Calculated properties

At the r²SCAN+rVV10 level, Ga substituting for In in corundum-type In2O3 (R-3c) (1 in 12) shows an energy of substitution of -0.26 eV.

At the GGA-PBE level, Bi on the Hf site (Bi_Hf) (next to 3 C and 3 N) in C1 Hf2 N2 Zr1 (#156) (substituted fraction x = 1/8) shows an energy of substitution of 6.77 eV.

According to PBE+D3, As on the Sn site (As_Sn) in zincblende SnSi (substituted fraction x = 1/16) (remark: doubtful: it includes the strain energy of another functional's geometry) has an energy of substitution of 0.49 eV.

According to PET-OMAD-S (machine-learned potential), Al substituting for Cd in CdHgSeTe (R3m) (1 in 7) has an energy of substitution of -0.44 eV.